| Crystal | Space group | Functional | Remark | Electron band mass [m0] |
|---|---|---|---|---|
| tetragonal Br1 Cs2 I3 Sn1 | #107 | r2SCAN meta-GGA | - | 0.17 |
| MgHfIrTl | F-43m | HSE06 hybrid DFT | - | 0.87 |
| rhombohedral ordered LiMg0.5Cd0.5N | #160 | optB88-vdW | - | 0.10 |
| monoclinic Cu2 Mg1 S1 Se1 Si1 Te2 | #8 | MS2 | - | 0.21 |
| monoclinic In1 Rb2 Te2 Tl1 | #6 | HSE06 hybrid DFT | - | 0.37 |
| rhombohedral ordered Hg0.4Zn0.6S | #160 | r2SCAN meta-GGA | - | 0.13 |
| tetragonal Al1 P1 S4 | #82 | DFT (PBEsol) | - | 0.73 |
| trigonal ordered Rb0.5Na0.5CuSe | #164 | r2SCAN meta-GGA | - | 0.11 |
| tetragonal ordered Sc0.25Ga0.5Al0.25N | #115 | MN15-L | - | 0.29 |
| orthorhombic Cd1 Mg1 Te3 Zn1 | #44 | rev-vdW-DF2 | - | 0.10 |
| BaCaCdAs2 | Cmc21 | mBEEF | - | 0.18 |
| monoclinic Ca2 Cl2 Hg1 O2 | #12 | r2SCAN+D3(BJ) | - | 0.64 |
| MgZnSi2Sb4 | I-4 | N12 | doubtful | 0.16 |
| CaSr2As2 | P-3m1 | WC | doubtful | 0.43 |
| triclinic Ge3 Pb1 Sn2 Te6 | #1 | r2SCAN meta-GGA | doubtful | 0.21 |
| Mg2Zn2S3Te | R3m | HSE06 hybrid DFT | - | 0.21 |